At the DFT (PBE) level, a neutral interstitial H atom (Hᵢ) in C (#141) (biaxially strained by -1% in the (001) plane, supercell of 32 atoms, pure-element chemical potentials) (remark: doubtful: it includes the strain energy of another functional's geometry) shows a formation energy of 5.74 eV. At the PET-MAD-S 1.6 (machine-learned potential) level, PtZrS₄ (#74) shows a bulk modulus of 43 GPa. According to PBE0@PBE, the (11-20) facet of ZnMg₃O₄ (#156) (4.8 Å thick film) has a theoretical smallest direct gap of 4.820 eV. According to DFT (PBEsol), a neutral Se monovacancy (V_Se) (site 5 of 5) in Hg₃Cd₃Se₅Te (#156) (simulation box of 36 atoms) (remark: doubtful) has a net spin moment of the cell of 0.144 μB and a largest spin moment on one atom of 0.025 μB. According to MACE-MPA-0 (machine-learned potential), CaCu5-type Pt₅Sr has a formation energy of -0.55 eV per atom. At the HSE06@PBE level, MgHf2O5 (Cmcm) shows a theoretical band gap of 6.44 eV. According to DFT-LDA, MoSeTe (#11) (remark: doubtful: it includes the strain energy of another functional's geometry) has a formation energy of -0.44 eV per atom. According to PET-OMat-S+D3(BJ) (machine-learned potential), the (11-20) surface of GaAl2N3 (P3m1) (7.8 Å film) has a surface energy of 2.53 J/m².